At the r2SCAN+U level, PdCuO3 [P-1] shows a shear modulus of 64 GPa and a Young modulus of 170 GPa.

According to r2SCAN+rVV10, CdSrSi [F-43m] has a shear modulus of 19 GPa and a Young modulus of 51 GPa.